Q: What does ωB97X-D3(BJ) give for the product complex of the gas-phase ligand exchange NiCl2 + AlH(CH3)2 → NiHCl + Al(CH3)2Cl (triplet)?
A: The aluminum–chlorine distance for the bond that the reaction forms is 2.30 angstrom and the Mayer bond order of the Al–Cl bond formed in the reaction is 0.60.

Q: What does ωB97X-D3(BJ) give for the initial complex of WH2Cl3 with AlH3 on the gas-phase ligand-exchange pathway to WH3Cl2 + AlH2Cl (doublet)?
A: The aluminum–chlorine distance for the bond that the reaction forms is 3.32 angstrom and the Mayer bond order of the Al–Cl bond formed in the reaction is 0.02.

Q: What does ωB97X-D3(BJ) give for the complex of the products V(N(CH3)2)Cl3 and Al(N(CH3)2)2Cl formed in the gas-phase ligand exchange of VCl4 with Al(N(CH3)2)3 (doublet)?
A: The aluminum–chlorine distance for the bond that the reaction forms is 2.13 angstrom and the Mayer bond order of the Al–Cl bond formed in the reaction is 1.08.

Task: estimate the ωB97X-D3(BJ) result for an intermediate complex in the ligand exchange YCl3 + AlH(CH3)2 → YHCl2 + Al(CH3)2Cl in the gas phase (singlet, with both the old and the new bonds).
Answer: aluminum–chlorine distance for the bond that the reaction forms 2.35 angstrom and Mayer bond order of the Al–Cl bond formed in the reaction 0.52

Q: What does ωB97X-D3(BJ) give for the product complex of the gas-phase ligand exchange InCl3 + Al(N(CH3)2)3 → In(N(CH3)2)Cl2 + Al(N(CH3)2)2Cl (singlet)?
A: The aluminum–chlorine distance for the bond that the reaction forms is 2.13 angstrom and the Mayer bond order of the Al–Cl bond formed in the reaction is 1.16.